Formula; Space group; System; Theory; Remark; Three-axis-averaged transverse orbital Δρ/ρ(0) at Bℓ = 100 T nm (ℓ the mean free path) [%]; Three-axis-averaged transverse orbital Δρ/ρ(0) at Bℓ = 1000 T nm (ℓ the mean free path) [%]; Orbital contribution to the longitudinal magnetoresistance at Bλ = 100 T nm, averaged over x, y and z [%]; Orbital contribution to the longitudinal magnetoresistance at Bλ = 1000 T nm, averaged over x, y and z [%]
SrPtSb; P-6m2; r2SCAN-relaxed structure; r2SCAN + Boltzmann transport with a constant mean free path; "not checked against measurements; without dispersion, so weakly bound layers or chains may lie too far apart"; 0.13; 8.3; 0.034; 2.0
D022 Al3Ta; -; r2SCAN-relaxed structure; r2SCAN + spin-orbit coupling + Boltzmann transport with a constant mean free path; not checked against measurements; 2.6; 110; 0.54; 8.3
RhIn3; P42/mnm; r2SCAN-relaxed structure; r2SCAN + Boltzmann transport with a constant mean free path; not checked against measurements; 2.5; 82; 1.6; 39
Pd8In2Se; P4/mmm; r2SCAN-relaxed structure; r2SCAN + Boltzmann transport with a constant mean free path; not checked against measurements; 1.9; 45; 0.69; 16
YNiSi3; Cmmm; crystal structure from r2SCAN, cell edges a, c, b in order of increasing length; HSE06 + Boltzmann transport with a constant mean free path; not checked against measurements; 2.2; 58; 0.93; 19
LuAgSi; P-62m; r2SCAN-relaxed structure; r2SCAN + spin-orbit coupling + Boltzmann transport with a constant mean free path; not checked against measurements; 2.3; 88; 0.59; 13
SrMg2Pd; Cmcm; crystal structure from r2SCAN, cell edges a, c, b in order of increasing length; PBEsol + Boltzmann transport with a constant mean free path; not checked against measurements; 3.6; 69; 1.3; 20
Ni3Sn4; C2/m; r2SCAN structure, axes b < c < a; HSE06 + Boltzmann transport with a constant mean free path; not checked against measurements; 1.6; 45; 0.88; 24
Y2Pt; Pnma; r2SCAN cell and atomic positions, with c > a > b; PBEsol + Boltzmann transport with a constant mean free path; not checked against measurements; 2.8; 56; 1.2; 19
SrGa2; P6/mmm; r2SCAN-relaxed structure; LAK + Boltzmann transport with a constant mean free path; not checked against measurements; 0.42; 18; 0.093; 4.2
Y3Ni6Ga2; Im-3m; r2SCAN structure; LAK + Boltzmann transport with a constant mean free path; not checked against measurements; 4.6; 94; 2.5; 32
NiAsSe; P213; r2SCAN-relaxed structure; LAK + Boltzmann transport with a constant mean free path; not checked against measurements; 1.0; 39; 0.61; 24
L12 CuAu3; -; r2SCAN-relaxed structure; r2SCAN + spin-orbit coupling + Boltzmann transport with a constant mean free path; not checked against measurements; 2.9; 54; 0.60; 12
L12 Cu3Au; Pm-3m; r2SCAN structure; r2SCAN + Boltzmann transport with a constant mean free path; not checked against measurements; 2.4; 44; 0.50; 9.4
SrPd2As2; I4/mmm; r2SCAN structure; r2SCAN + spin-orbit coupling + Boltzmann transport with a constant mean free path; not checked against measurements; 0.57; 20; 0.19; 8.3
TaNi3; P21/m; r2SCAN structure, axes a < b < c; LAK + Boltzmann transport with a constant mean free path; not checked against measurements; 1.1; 43; 0.60; 18
ScPt2Si; Cmcm; crystal structure from r2SCAN, cell edges a, c, b in order of increasing length; PBEsol + Boltzmann transport with a constant mean free path; not checked against measurements; 0.83; 24; 0.28; 7.2
β-MoGe2; I4/mmm; r2SCAN-relaxed structure; HSE06 + Boltzmann transport with a constant mean free path; not checked against measurements; 0.64; 39; 0.011; 0.22
Hf2Be17; R-3m; r2SCAN-relaxed structure; LAK + Boltzmann transport with a constant mean free path; not checked against measurements; 3.1; 63; 1.7; 29
FeSi-type ZrSb; -; r2SCAN-relaxed structure; HSE06 + Boltzmann transport with a constant mean free path; not checked against measurements; 0.76; 25; 0.17; 4.1
La2Pd2Pb; P4/mbm; r2SCAN-relaxed structure; HSE06 + Boltzmann transport with a constant mean free path; not checked against measurements; 1.8; 47; 0.77; 9.0
D022 Al3Ti; -; r2SCAN-relaxed structure; LAK + Boltzmann transport with a constant mean free path; not checked against measurements; 0.54; 22; 0.23; 8.3
Li2AgAl; F-43m; r2SCAN-relaxed structure; PBEsol + Boltzmann transport with a constant mean free path; not checked against measurements; 0.47; 17; 0.25; 8.7
LiIrIn2; Fm-3m; r2SCAN-relaxed structure; r2SCAN + Boltzmann transport with a constant mean free path; not checked against measurements; 0.37; 15; 0.32; 11
CsCl-type LaTl; -; r2SCAN-relaxed structure; r2SCAN + spin-orbit coupling + Boltzmann transport with a constant mean free path; not checked against measurements; 0.68; 26; 0.24; 5.4
Y3Cu4Si4; Immm; r2SCAN structure, axes a < b < c; r2SCAN + spin-orbit coupling + Boltzmann transport with a constant mean free path; not checked against measurements; 1.3; 36; 0.47; 9.6
LaPdIn2; Cmcm; r2SCAN structure, axes a < c < b; PBEsol + Boltzmann transport with a constant mean free path; not checked against measurements; 1.8; 42; 0.88; 20
Mg2Cu3Si; P63/mmc; r2SCAN structure; PBEsol + Boltzmann transport with a constant mean free path; not checked against measurements; 2.0; 49; 0.76; 19
CaRh3B2; P6/mmm; r2SCAN-relaxed structure; r2SCAN + Boltzmann transport with a constant mean free path; not checked against measurements; 1.7; 48; 0.34; 9.1
IrIn2; Fddd; structure optimized with r2SCAN, axes chosen so that c > b > a; r2SCAN + spin-orbit coupling + Boltzmann transport with a constant mean free path; not checked against measurements; 2.9; 77; 1.5; 30
epsilon-TaN; P-62m; r2SCAN-relaxed structure; PBEsol + Boltzmann transport with a constant mean free path; not checked against measurements; 0.36; 23; 0.035; 1.5
LiPdAl2; Fm-3m; r2SCAN-relaxed structure; HSE06 + Boltzmann transport with a constant mean free path; not checked against measurements; 0.82; 19; 0.34; 14